DFT results

## La3LuSe6 (Pnnm)
r2SCANh results
formation energy: -2.37 eV/atom

## corundum-type vanadium trioxide
PBEsol results
compression modulus: 255 GPa
experimental value: bulk modulus 171 GPa (karelianite, isothermal, pressure derivative assumed 4, high-pressure XRD)